With r²SCAN, we obtain for Pb<sub>4</sub>SnF<sub>10</sub> (R-3m) an energy above hull of 33 meV/atom, a cohesive energy of 4.05 eV/atom, a density of 7.35 g/cm³ and a formation energy with spin-orbit coupling of -2.391 eV/atom.